InGaAsSb (C2/m, No. 12), P = 6 GPa
functional: DFT (PBE)
V/N: 22.2 Å³/atom

Cu2InAlO4 (Imm2), -2% biaxial strain in the (100) plane
functional: DFT (PBEsol)
directional harmonic mean hole mass ⟨1/m_h*⟩⁻¹: 2.756 m_0
strain energy per atom: 11.47 meV atom⁻¹
average in-plane stress (tensile positive): -7.703 GPa